DFT results

orthorhombic TiRuNb₂O₈ [#21] by PBEsol (remark: doubtful: the cell and its end members may not have kept one structure) -> mixing energy relative to TiNbO₄ and RuNbO₄ in the I4̄m2 structure -50.84 meV per atom